Calculated properties

At the SG4 level, Ba₄Ga₆Al₈SiGe in I4̄2m, no. 121 shows a formation energy from the elements of -0.38 eV atom⁻¹.
At the PET-OMat-S (machine-learned potential) level, Rb2AuBi in Cmcm shows a formation energy from the elements of -0.42 eV atom⁻¹.
At the r2SCAN level, Y₂ZnIn in Fm3̄m, no. 225 shows a formation energy from the elements of -0.52 eV atom⁻¹.
At the SevenNet-l3i5 (machine-learned potential) level, LiSr₂RuO₆ in I4/m, no. 87 shows a formation energy from the elements of -1.85 eV atom⁻¹.